Calculated properties

When Mg2Tc in P4/nmm is calculated with r2SCAN, the shear modulus is 54 GPa and the Young's modulus is 130 GPa.